{"compound": "an extra Ag atom in amorphous SiOCN with 11% H", "system": "charge +1, mean over cells", "method": "RPA on r²SCAN's orbitals", "remark": "not checked against measurements; the glass is a bond-switching model; from 1 of 3 cells", "E_m − E_m(r2SCAN) for migration 10 Å from the lowest site [eV]": 0.08}
{"compound": "SiH/Si-terminated Mo₃Si(110) with an F precoverage of 17.7 nm⁻²", "system": "A = 1.35 nm²", "method": "r²SCAN+rVV10//rev-vdW-DF2", "remark": "the same calculation in rev-vdW-DF2 missed its lab check on clean surfaces; the surface itself rearranges; the layer rearranges into a higher form than its reference, and a lower one may exist; an adsorbed state may be short-lived", "formation energy relative to SiH₄(g) and H₂(g) [eV]": 2.25, "E_ads − E_ads(clean surface), positive if weaker [eV]": 2.95}
{"compound": "w-AlN:Y with Y at 8.33% of cation sites", "system": "(0001) thin film, in-plane biaxial strain +2%, one Al₄₄Y₄N₄₈ quasirandom supercell, homogeneous ferroelectric switching along the path through the planar h-BN-like configuration", "method": "r²SCAN+rVV10", "remark": "this method missed its lab check; real films switch at far lower fields", "intrinsic E_c from the steepest slope of the path (forward) [MV/cm]": 27.2, "backward-switching intrinsic E_c, from the steepest gradient of the energy–polarization path [MV/cm]": 27.1}
{"compound": "CHOH on CH₂CHCH₂-precovered Rh(211) (2.8 CH₂CHCH₂/nm²)", "system": "A = 1.07 nm²", "method": "rev-vdW-DF2", "remark": "this method missed its lab check on clean surfaces; an adsorbed state may be short-lived", "E_ads − E_ads(clean surface), positive if weaker [eV]": 0.42}